First-principles data

compound	system	functional	remark	result
aqueous cleavage of the Si-O bond of Si((CH2)3NH2)(OH)2-OSiH3 (a cluster model of a low-k film or a silane's monolayer) by OH⁻	1 M etchant, 3 more waters treated explicitly, associative channel	ωB97M-V/SMD//B3LYP-D4	this method missed its lab check	electronic energy ΔE of the prereaction complex referenced to the free reactants -71.5 kJ mol⁻¹; electronic energy of TS1 (Si–O bond formation) relative to the isolated reactants -27.4 kJ mol⁻¹; Eel(adduct intermediate) − Eel(separated reactants) -51.1 kJ mol⁻¹; relative electronic energy of TS2 (Si-O scission, separated reactants as zero) -34.9 kJ mol⁻¹; electronic energy ΔE of the product complex referenced to the free reactants -73.9 kJ mol⁻¹
reaction ZrF₄(PH₃)(g) + e⁻ → ZrF₃(PH₃)⁺(g) + F(g) + 2e⁻	-	PBE0-D3(BJ)//ωB97X-D3(BJ)	not checked against measurements	minimum energy thermochemically required for the reaction at 0 K 12.73 eV
gaseous Y(C12H19N2)(C5H5)2 (C12H19N2 has SMILES CC(C)[N-]C(NC(C)C)=C1C=CC=C1)	from the crystal with space group P21/c, 4 formula units per primitive cell	rev-vdW-DF2	-	permanent electric dipole moment (μ) 6.10 D; d_avg(Y–N) 2.514 Å; d_avg(Y–C) 2.740 Å
non-crystalline In-Ga oxide of metal composition In:Ga = 1:2	Ga atom (neighbours O at 1.89, 1.95, 1.98, 2.03 and 2.05 Å; nearest metal Ga at 3.02 Å; 1.79 Å from the defect) at an O vacancy (charge +1; the missing O was bonded to 1 In and 3 Ga; nearest metals Ga at 1.8 Å, Ga at 1.8 Å, Ga at 2.3 Å, In at 2.8 Å and Ga at 3.1 Å)	r2SCAN	a learned potential made the glass; this form is never the stable one in HSE06	local s spin magnetization inside the PAW sphere 0.018 electrons; l = 1 projected spin population in the atom's PAW augmentation sphere 0.020 electrons; d-orbital spin population in the atom's PAW sphere 0.009 electrons
gaseous SrH2⁻	doublet, anion of: strontium dihydride	ωB97X-D3(BJ)	-	harmonic wavenumber of normal mode 1 of 3 in order of increasing frequency 396 cm-1; harmonic wavenumber of normal mode 2 of 3 in order of increasing frequency 990 cm-1; harmonic wavenumber of normal mode 3 of 3 in order of increasing frequency 1031 cm-1
amorphous In-Ga-Zn oxide (In:Ga:Zn = 1:1:2)	O atom (bonded to 4 Zn at 1.95 to 2.07 Å), defect-free, quenched sample 6	LAK on r2SCAN geometries	such values missed their lab check; a learned potential made the glass	oxygen-17 quadrupolar coupling C_Q -2.51 MHz
InGaZnO₄ with an amorphous structure	O atom (bonded to 1 In, 1 Ga and 1 Zn at 1.82 to 2.25 Å), defect-free, melt-quenched sample 5	r2SCAN with semicore states	such values missed their lab check; a learned potential made the glass	oxygen-17 quadrupolar coupling C_Q 4.14 MHz
(0001) LaF₃ surface	reaction La* + 3 F* + iPrOH(g) → La vacancy + LaF2(OiPr)(g) + HF(g) at a top La atom (originally bonded to 9 F), cell area 1.33 nm²	HSE06-D3(BJ)//r2SCAN+rVV10	r2SCAN+rVV10 missed its lab check on which materials etch	overall reaction energy, normalised to the number of atoms removed 6.45 eV